With CCSD(T)//ωB97X-D3(BJ), we obtain for the loss of CO from CoH(CO)₂ to give CoH(CO) in the gas phase (remark: not checked against measurements) a bond dissociation energy at 0 K of 0.97 eV. Calculations on a Cl atom (bonded to Zr, and to Ru of the surface; one of 2 alike) of intact adsorbed ZrCl4 on bare (0001)-oriented ruthenium surface (areal coverage of 0.99 per square nanometer) with r2SCAN+rVV10 yield a d_Cl-Zr of 2.52 Å, a r(Cl_ads–Ru_surf) of 2.54 Å and a perpendicular height above the outermost heavy atom of the adsorbate-free substrate of 2.6 Å. Calculations on dissociative electron capture by Ru(N₂) in the gas phase to form Ru⁻ and N₂ with r2SCAN-D4//ωB97X-D3(BJ) (remark: not checked against measurements; an atom's spin-orbit lowering may be too small) yield a minimum energy thermochemically required for the reaction at 0 K of 0.12 eV. With ωB97M-V/C-PCM//B3LYP-D4, we obtain for the silicon nitride wet-etch step in which water, aided by H₂SO₄, cleaves the Si-N bond of the model cluster Si(NH₂)₂(OH)-NHSiH₃ in aqueous solution (associative route in 1 M pre-associated etchant with 3 extra explicit solvent waters) (remark: this method missed its lab check; in ωB97M-V/SMD it lies below a neighboring minimum, so is no barrier from that side) a G_rel of the 2nd TS (H transfer, 25 °C, reference: reactants at infinite separation) of -60.9 kJ mol⁻¹ and a Gibbs free energy of the fourth transition state (H transfer) relative to the separated reactants at 25 °C of -51.3 kJ mol⁻¹. Calculations on a surface Hf atom (bonded to 6 O, and to N of the adsorbate; 1.6 Å below the adsorbate-free surface's top heavy atom) beside intact adsorbed pyridine on hydroxyl-covered monoclinic HfO₂(1̄11) with OH densities of 2.3 nm⁻² (terminal) and 2.3 nm⁻² (bridging) (areal coverage of 0.76 per square nanometer) with PBEsol ΔSCF on r2SCAN+rVV10 geometries (remark: its lab check passed, but had no case like this; less sure for a transition metal in a compound) yield a ΔEB(Hf 4f7/2) relative to the substrate line of 0.19 eV. With GGA-PBEsol, we obtain for an N vacancy in a sandwich of amorphous Ta₂O₅ between TiN(001) electrodes (interface 1, first electrode layer from the oxide, 1 tantalum and 5 titanium neighbours, N = 8.6×10¹³ cm⁻²) (remark: one site in one model; not checked against measurements) a defect formation energy, EF set by the metal electrode, μ from the total energy of the N₂ molecule of 3.27 eV. Calculations on the reaction tBuCOOH → O2CtBu* + H* (by O-H scission, opening one of the surface's Si-O bonds; tBuCOOH = pivalic acid) on methylated amorphous SiO2 (a model of SiOCH), with 2.8 Si-CH3 and 1.4 OH per nm² (1.45 nm² cell) with r2SCAN+rVV10 (remark: one patch of a glass that a learned potential made; the slab may have a lower form) yield a dTS(H–O) of the bond formed in the reaction of 1.04 Å, a dTS(O–Si) of the bond formed in the reaction of 1.75 Å, a dTS(O–H) of the bond cleaved in the reaction of 1.42 Å, a dTS(O–Si) of the bond cleaved in the reaction of 2.20 Å and a lower bound on the imaginary frequency of the transition state of 80 cm^-1. Calculations on a-In-Ga-Zn-O (In:Ga:Zn = 1:2:1) containing an O_i defect (peroxide site, bond lengths at q = 0: O(1)–Ga 1.87 Å, O(1)–Zn 2.22 Å, O(2)–Zn 1.96 Å, O(2)–In 2.15 Å) with HSE06 (remark: a learned potential made the glass; not checked against measurements, and a related check on crystals missed; the RPA puts such levels lower in energy; one site in one model) yield a (0/2-) CTL below the CBM of 1.02 eV. With HSE06, we obtain for O vacancy near the amorphous Al₂O₃/amorphous InGa₃Zn₂O₈ interface (mixed Ga/In/Zn coordination (1/2/1), 6.3 Å inside a-InGa₃Zn₂O₈ from interface 1) (remark: one site in one model; shallow levels aren't counted; a lower structure may be missing) a charge state stable throughout the band gap of amorphous InGa₃Zn₂O₈ of 2 e. With HSE06 on r2SCAN geometries, we obtain for Y on B's site at the coherent twin boundary on (111) in BN (F-43m) (a rotation twin, charge 0) (remark: not checked against measurements) a ΔE_seg (site adjacent to the fault plane, nearest position, negative = segregation favored) of -0.165 eV and a ΔE_seg (most favorable site near the fault, negative = segregation favored) of -0.783 eV. Calculations on the reaction HF(g) → HF(surface, split or whole) on initially bare α-MoO3(010), after adsorbing 10.8 HF per nm² (1.29 nm² cell) with (RPA+rSE)@PBEsol//r2SCAN+rVV10 (remark: not checked against measurements; a rebuilt layer, which a real surface needn't reach; rSE may overbind here; the slab may be too thin) yield an average ΔE of reaction over the coverage range from zero to the present coverage of -0.56 eV. With TASK on r2SCAN+rVV10 geometries, we obtain for an MFM capacitor at V = 0 (film: Pca21 Hf₀.₅Zr₀.₅O₂ (001), both electrodes: W (110)) (8 cation planes thick, ordered alloy, bcc W strained to fit the film, abrupt single-domain model, polarization counted from cubic fluorite, with 1/6 O removed for each outermost cation at its top interface, at the top electrode) (remark: the same calculation in r2SCAN+rVV10 missed its lab check; includes any change in the interface's bonding) a ferroelectric modulation of the electron barrier height (polarisation away from minus towards the electrode) of -0.22 eV. With optB88-vdW//rev-vdW-DF2, we obtain for the reaction CH₃* + O* → CH₂* + OH* on the Rh(111) surface (remark: not checked against measurements) a ΔE_rxn (species adsorbed separately) of 0.13 eV. With ωB97M-V/SMD//B3LYP-D4, we obtain for the reaction in water in which ethaneperoxoic acid oxidizes the germanium cluster model GeH₂(GeH₃)-H at its Ge–H bond (single-step oxidation in 1 M etchant, 3 extra water molecules treated explicitly) (remark: this method missed its lab check; the change with temperature is unreliable; B3LYP-D4 and ωB97M-V disagree, so the saddle may be misplaced; probably too high, as this functional overestimates saddles with a long O-O bond; ωB97M-V's barriers for Ge and SiGe are far above those from measured etch rates) a free energy of activation ΔG_act (80 °C, max. rise from reactants or any prior minimum) of 138.8 kJ mol⁻¹ and a log10 of the Eyring rate constant per bond (s⁻¹) at 80 °C and 1 M etchant of -7.7. Calculations on O substituting for As at an intrinsic stacking fault (ISF) on (111) in InAs (F4̄3m, cubic) (charge state +1, relative to its bulk site on the lower-energy side of the polar fault) with r2SCAN (VASP) (remark: not checked against measurements; uncertain by about 0.005 eV from the potential step across the fault) yield an E_site (hexagonal stacking, 0.4 Å from the fault midplane toward the anion face) of -0.001 eV, a relative energy of the site with local hexagonal stacking 3.1 Å from the fault midplane on the cation-face side of -0.013 eV, a site energy at 4.0 Å from the fault center toward the anion face (cubic stacking) of 0.032 eV and a site energy at 11.1 Å from the fault center toward the anion face (cubic stacking) of 0.029 eV. Calculations on lone Ga atom on a substrate-free pristine 1T-HfS₂ single layer (at the site where it adsorbs) with r2SCAN+rVV10 yield an atoms-in-molecules (AIM) charge on Ga of 0.70 e and a distance of closest approach between Ga and S atoms of 2.67 Å. Calculations on a Tc substitutional on Ga in IGZO (InGaZnO₄) (No. 10) (Ga and Zn ordered in rows, charge +2, spin 1, about Cs symmetry, nucleus: Ga with 4 O at 1.85 to 1.90 Å, 3.26 Å from the atom with the most spin) with r2SCAN on HSE06 geometries (remark: the isotropic part lacks core polarization; in a test radical the isotropic part was over 25% off the all-electron value) yield an A_iso(⁶⁹Ga) of 32.3 MHz and a dipolar hyperfine coupling T(⁶⁹Ga) (A∥ = A_iso + 2T) of 1.54 MHz. With r2SCAN+rVV10, we obtain for monoclinic P21/c HfO₂ doped with 6.25% Sn on the cation sites (coherent with the (111) plane of the polar phase at -2% biaxial strain, in its own most stable orientation, one SQS supercell (Hf₃₀Sn₂O₆₄)) (remark: not checked against measurements; the monoclinic phase is strongly distorted) a shortest lattice parameter of the pseudocubic cell of 5.013 Å, an intermediate edge length of the pseudocubic cell of 5.140 Å and a long-axis lattice parameter of the pseudocubic cell of 5.345 Å. Calculations on an S atom (bonded to 2 Ni and 2 Al of the surface) of adsorbed atomic S on bare (110) face of NiAl (areal coverage of 1.08 per square nanometer) with RPBE ΔSCF on r2SCAN+rVV10 geometries (remark: not checked against measurements) yield an EB(S 2p3/2) + Φ(adsorbate-free surface) − EB(S 2p3/2 of S bonded to 2 H in gas-phase H₂S) of -4.05 eV. Calculations on polar orthorhombic Hf₀.₅Zr₀.₅O₂ (space group 29) with cation-site Mg at 6.25% and compensating O vacancies on 3.12% of the O sublattice ((111) thin film under 0% biaxial strain, one quasirandom Hf₁₅Zr₁₅Mg₂O₆₂ supercell) with LDA (remark: not checked against measurements) yield an a-axis lattice constant of 5.176 Å, a b of 5.008 Å and a cell parameter c of 5.016 Å. Calculations on the gas-phase dissociative ionization e⁻ + B(iPr)Cl2 → B(iPr)Cl + Cl⁺ + 2 e⁻ with PBE0-D3(BJ)//ωB97X-D3(BJ) (remark: not checked against measurements) yield a minimum energy thermochemically required for the reaction at 0 K of 18.12 eV. With PBE0-D3(BJ)//ωB97X-D3(BJ), we obtain for gaseous TiMeCl⁻ (doublet, anion of: chloro(methyl)titanium) (remark: a ground state's spin is unsure) an electronic spin-state splitting E_quartet − E_doublet of -0.07 eV. Calculations on the gas-phase reaction Si(NMe2)3(dmae) → Si(NMe2)3 + dmae (dmae: 2-dimethylaminoethoxo) with a collision-limit estimate on ωB97M(2)//PBE0-D3(BJ) (remark: not checked against measurements) yield a log10 of an upper bound on the high-pressure rate constant in s⁻¹ at 200 °C of -34.1, a log10 of an upper bound on the high-pressure rate constant in s⁻¹ at 300 °C of -24.4 and a log10 of an upper bound on the high-pressure rate constant in s⁻¹ at 400 °C of -17.5. With r²SCAN, we obtain for the point defect As_{N} in beta-Si₃N₄ (N(6h) site, +2 charge state, off-center As resembling an interstitial-vacancy pair) an off-center displacement of As of 1.23 Å.